DFT results

Within r²SCAN with HSE06 band edges, Ti_Sn in TiSn9O20 (space group C2/m) (site 4i at 0.2 0 0.2, in the growth that favours it most) is found to have a formation energy with Fermi level in mid gap of 0.24 eV. Se_As in BaSr2As2 (space group P-3m1) (in the growth that favours it most) was studied in r²SCAN+rVV10 with HSE06 band edges, where its formation energy with Fermi level in mid gap equals 0.21 eV. Within r²SCAN+rVV10 with HSE06 band edges, Al_Sn in AgCuZnSnTe4 (space group I-4) (in the growth that favours it most) is found to have a formation energy with Fermi level in mid gap of 0.13 eV. Cr on Mg's site in MgCdZn2Se4 (space group I-42m) (in the growth that favours it most) was studied in r²SCAN+rVV10 with HSE06 band edges, where its formation energy with Fermi level in mid gap equals 0.75 eV. Li on Zn's site in MgCd2ZnSe4 (space group I-4) (in the growth that favours it most) was studied in r²SCAN+rVV10 with HSE06 band edges (remark: further charges may be stable), where its formation energy with Fermi level in mid gap equals 0.32 eV. O on F's site in CdPdF6 (space group R-3) (in the growth that favours it most) was studied in r²SCAN with HSE06 band edges, where its formation energy with Fermi level in mid gap equals 2.30 eV. Within r²SCAN+rVV10 with HSE06 band edges, Mg_Cu in CuHgSeBr (space group Pmma) (in equilibrium with the phases into which the crystal would decompose) is found to have a formation energy with Fermi level in mid gap of 1.48 eV. V_Cu in CuNb13O33 (space group C2/m) (in the growth that favours it most) was studied in r²SCAN with HSE06 band edges (remark: further charges may be stable; By its imaginary polar vibration the perfect crystal would distort at 0 K, and these numbers are for the undistorted form), where its formation energy with Fermi level in mid gap equals 0.27 eV. Ca_Ga in CaGa2S4 (space group Fddd) (site 32h at 0.09 0.3 0.25, in the growth that favours it most) was studied in r²SCAN with HSE06 band edges (remark: further charges may be stable), where its formation energy with Fermi level in mid gap equals 1.33 eV. N_O in Ruddlesden-Popper Ca3Ti2O7 (site 8b at 0.08 0.04 0.24, in the growth that favours it most) was studied in r²SCAN with HSE06 band edges (remark: further charges may be stable), where its formation energy with Fermi level in mid gap equals 2.05 eV. Si vacancy in Ba3CaSi2 (space group Ibam) (in the growth that favours it most) was studied in r²SCAN with HSE06 band edges (remark: further charges may be stable), where its formation energy with Fermi level in mid gap equals 0.35 eV. Within r²SCAN with HSE06 band edges, Fe_Be in chalcopyrite-type BeSiP2 (in the growth that favours it most) is found to have a formation energy with Fermi level in mid gap of 1.09 eV. Within r²SCAN+rVV10 with HSE06 band edges, Li on Mg's site in Mg4TeSe2S (space group P-4m2) (site 2g at 0 0.5 0.15, in the growth that favours it most) (remark: further charges may be stable) is found to have a formation energy with Fermi level in mid gap of 0.33 eV. F_Se in Cu2GaAlSe4 (space group I-42m) (in the growth that favours it most) was studied in r²SCAN with HSE06 band edges, where its formation energy with Fermi level in mid gap equals 2.19 eV. Se_P in In3AsP2 (space group Cc) (site 4a at 0.38 0.42 0.13, in the growth that favours it most) was studied in r²SCAN+rVV10 with HSE06 band edges, where its formation energy with Fermi level in mid gap equals -0.21 eV. Within r²SCAN with HSE06 band edges, V_Si in Ca3Al3NbSi2O14 (space group P321) (in the growth that favours it most) (remark: further charges may be stable) is found to have a formation energy with Fermi level in mid gap of 5.04 eV. Se vacancy in La3YSe6 (space group P21/c) (site 4e at 0.26 0.68 0.08, in the growth that favours it most) was studied in r²SCAN+rVV10 with HSE06 band edges, where its formation energy with Fermi level in mid gap equals 1.31 eV. V_Hg in Na4HgP2 (space group R-3m) (in the growth that favours it most) was studied in r²SCAN+rVV10 with HSE06 band edges, where its formation energy with Fermi level in mid gap equals 1.47 eV. Within r²SCAN with HSE06 band edges, Be_Al in 2H-AgAlO2 (in equilibrium with the phases into which the crystal would decompose) (remark: further charges may be stable) is found to have a formation energy with Fermi level in mid gap of 1.98 eV. Within r²SCAN+rVV10 with HSE06 band edges, Be_Al in MgAl2Se4 (space group R-3m) (in the growth that favours it most) (remark: further charges may be stable) is found to have a formation energy with Fermi level in mid gap of 0.08 eV. Within r²SCAN+rVV10 with HSE06 band edges, Cl_O in AsO2 (space group Pnma) (site 4c at 0.25 0.25 0.06, in the growth that favours it most) is found to have a formation energy with Fermi level in mid gap of 2.01 eV. Within r²SCAN with HSE06 band edges, Cr_Sn in chalcopyrite BeSnAs2 (space group I-42d) (in the growth that favours it most) is found to have a formation energy with Fermi level in mid gap of 1.22 eV. Within r²SCAN+rVV10 with HSE06 band edges, F_S in ordered CdSe0.75S0.25 (space group Pmn2_1) (in the growth that favours it most) (remark: further charges may be stable) is found to have a formation energy with Fermi level in mid gap of 0.55 eV. Within r²SCAN with HSE06 band edges, interstitial H in IrSbAs (space group P21/c) (in the growth that favours it most) is found to have a formation energy with Fermi level in mid gap of 1.64 eV.